Calculated properties

Formula; Symmetry; Theory; Result
TaAcO4; P21/c, monoclinic; HSE06; theoretical least direct gap 5.83 eV
InSiAsO6; P312, trigonal; HSE06; "theoretical least direct gap 4.93 eV; theoretical band gap with spin-orbit coupling 4.72 eV; density 5.85 g/cm³; energy above competing phases 35 meV/atom"